{"compound": "ordered ScSbSe₀.₅Te₂.₅", "space_group": "Cm", "method": "PBE+D3(BJ)", "⟨dNN⟩ (Sc site, 5-fold coordination) [angstrom]": 2.975}
{"compound": "ScSb₃SeTe₅", "space_group": "Cm", "method": "PBE+D3(BJ)", "⟨dNN⟩ (Sc site, 5-fold coordination) [angstrom]": 2.918}